First-principles data

Crystal  Symmetry  Case  Functional  Remark  Mean electron mass [electron masses]
Ba3O9SnTi2  Cmmm  -  PBE  -  2.42
O6Pb2TiZr  P4/mmm  2.5 GPa  r2SCAN+rVV10  -  0.79
Cu2HgCl4  I-42m  -  GFN1-xTB (tight binding)  doubtful: it relaxed to a cell whose proportions differ from the given one's by over 8%  0.39
CdO3Sn  R32  -  r2SCAN  -  0.17
MgO  -  ε = +3% along [111], all other strain components zero  PBEsol+D3(BJ)  -  0.33
ordered Sn0.5Si0.5O2  P321  at the lattice parameters of GeSiO4  LDA  -  0.36
HfO8SiTi2  Pm  ε = +3% along [010], all other strain components zero  LDA  doubtful: the differences between the cells may be largely numerical noise or rounding  1.11
AlO3Y  R32  -  r2SCAN  -  0.56
Ag2NbO6Ta  R-3  -  LDA  -  0.44
O6SnSr2Ti  Amm2  -  r2SCAN  -  0.59
AlInO6Sc2  R3  biaxially strained by -1% in the (0001) plane  LDA  -  0.47
Al3AsSb2  P3m1  -  PBE  -  0.09